Computed values

Within PET-OMat-S (machine-learned potential), Hf₃N₅Nb₂ (R3̄m) is found to have a volume of 11.4 Å³ per atom.
Within PBEsol, La2FeTiS6 (Fm-3m) (at 4.5 GPa) is found to have a volume of 18.0 Å³ per atom.